{"formula": "As1 Ga1 In2 P2", "sg": "Cc, no. 9", "xc": "PET-OMat-S (machine-learned potential)", "bulk modulus [GPa]": 58}
{"formula": "rock-salt TiN", "sg": "Fm3̄m, no. 225", "xc": "PET-OMAD-S (machine-learned potential)", "bulk modulus [GPa]": 283, "expt.": "bulk modulus 325 GPa (cubic)"}
{"formula": "Pb2TeS", "sg": "P4/mmm", "xc": "rev-vdW-DF2", "bulk modulus [GPa]": 44}
{"formula": "Co1 Fe2 Mn1", "sg": "P4mm, no. 99", "xc": "MEAM (force field)", "bulk modulus [GPa]": 178}
{"formula": "Ag1 Cr1 Se1 Te1", "sg": "R3m, no. 160", "xc": "PET-OMat-S (machine-learned potential)", "bulk modulus [GPa]": 43}
{"formula": "Cr1 F6 K1 Rb1", "sg": "F4̄3m, no. 216", "xc": "MACE-MPA-0 (machine-learned potential)", "bulk modulus [GPa]": 18}
{"formula": "Fe2 Ni3", "sg": "R3̄m, no. 166", "xc": "MACE-MPA-0 (machine-learned potential)", "bulk modulus [GPa]": 180}
{"formula": "Hf4CN3", "sg": "Pm-3m", "xc": "LDA", "bulk modulus [GPa]": 300}
{"formula": "F3 H1 Mg1 Zn1", "sg": "Cmcm, no. 63", "xc": "GGA-PBEsol", "bulk modulus [GPa]": 87}
{"formula": "Ir1 Ni1 Si2", "sg": "Pmm2, no. 25", "xc": "MACE-MPA-0 (machine-learned potential)", "bulk modulus [GPa]": 175}
{"formula": "Si5 Sn1", "sg": "I4̄m2, no. 119", "xc": "PET-MAD-S 1.6 (machine-learned potential)", "bulk modulus [GPa]": 77}
{"formula": "Li4TaBiNb2O12", "sg": "R3", "xc": "GGA-PBEsol", "bulk modulus [GPa]": 118}
{"formula": "Zn2NCl", "sg": "P3m1", "xc": "PET-OMAD-S+D3(BJ) (machine-learned potential)", "bulk modulus [GPa]": 58}
{"formula": "Hf1 N2 Zr1", "sg": "P4/mmm, no. 123", "xc": "GGA-PBEsol", "bulk modulus [GPa]": 281}
{"formula": "Ag1 Al2 Ni1 Ru1", "sg": "I4mm, no. 107", "xc": "PET-OMat-S (machine-learned potential)", "bulk modulus [GPa]": 142}
{"formula": "As2 Ni6 P1", "sg": "P6̄, no. 174", "xc": "MACE-MPA-0 (machine-learned potential)", "bulk modulus [GPa]": 159}
{"formula": "Hf1 S8 Ti2 Zr1", "sg": "P1, no. 1", "xc": "PET-MAD-S 1.6 (machine-learned potential)", "bulk modulus [GPa]": 96}
{"formula": "Fe1 Ge1 Ru1 Zn1", "sg": "I4/mmm, no. 139", "xc": "PET-OMat-S (machine-learned potential)", "bulk modulus [GPa]": 135}
{"formula": "CuSn4", "sg": "Ccce", "xc": "GGA-PBE", "bulk modulus [GPa]": 51}
{"formula": "zinc-blende AlSb", "xc": "RPBE+D3", "bulk modulus [GPa]": 53, "expt.": "bulk modulus 59 GPa (zincblende)"}
{"formula": "Al1 In1 Se4 Tl2", "sg": "I4̄2m, no. 121", "xc": "PET-OMAD-S (machine-learned potential)", "bulk modulus [GPa]": 30}
{"formula": "Al2 Ga1 In1 O6", "sg": "R3, no. 146", "xc": "GGA-PBEsol", "bulk modulus [GPa]": 211}
{"formula": "As1 Nb2 P3 Ta2", "sg": "C2, no. 5", "xc": "PET-OMAD-S (machine-learned potential)", "bulk modulus [GPa]": 185}
{"formula": "fcc Pt", "xc": "WC", "bulk modulus [GPa]": 281, "expt.": "bulk modulus 278 GPa (compressibility)"}
{"formula": "As1 Nb2 P1", "sg": "Imm2, no. 44", "xc": "LDA", "bulk modulus [GPa]": 199}
{"formula": "Ag2 Ba1 Ga1", "sg": "R3̄m, no. 166", "xc": "MACE-MPA-0 (machine-learned potential)", "bulk modulus [GPa]": 33}
{"formula": "GaAlAsSb", "sg": "R3m", "xc": "PET-OMat-S (machine-learned potential)", "bulk modulus [GPa]": 55}
{"formula": "Al4 Ge1 O8", "sg": "C2/m, no. 12", "xc": "SevenNet-0 (machine-learned potential)", "bulk modulus [GPa]": 165}
{"formula": "Al3 As3 Ga1 Sb1", "sg": "Pm, no. 6", "xc": "GGA-PBEsol", "bulk modulus [GPa]": 66}
{"formula": "Pb2 S3 Se1 Sn2", "sg": "P4/mmm, no. 123", "xc": "BLYP", "bulk modulus [GPa]": 45}
{"formula": "Cd5 S2 Se1 Te2", "sg": "R3m, no. 160", "xc": "Stillinger-Weber (force field)", "bulk modulus [GPa]": 49}
{"formula": "diamond-cubic Ge", "sg": "Fd3̄m, no. 227", "xc": "LDA", "bulk modulus [GPa]": 69, "expt.": "bulk modulus 74.9 GPa (diamond structure, 295 K)"}